PBEsol on HSE06 geometries predicts that the (H(i)–Ga(Al)) defect complex in w-aluminium nitride (charge 0, spin 1/2, about Cs symmetry, nucleus: Al with 4 N at 1.88 to 1.90 Å, 3.97 Å from the atom with the most spin) (remark: this charge is never the stable one; the isotropic part lacks core polarization) has an isotropic ²⁷Al hyperfine coupling a of 28.8 MHz and an axial ²⁷Al hyperfine coupling b (A∥ = a + 2b) of 2.83 MHz.
PBEsol on HSE06 geometries predicts that N on O's site next to Zr on Al's site in alpha-Al2O3 (R-3c) (charge +1, spin 1/2, about C1 symmetry, nucleus: Al with 5 O at 1.86 to 2.00 Å and 1 N at 1.91 Å, 1.91 Å from the atom with the most spin) (remark: the isotropic part lacks core polarization) has an isotropic ²⁷Al hyperfine coupling a of -18.8 MHz and an axial ²⁷Al hyperfine coupling b (A∥ = a + 2b) of 1.04 MHz.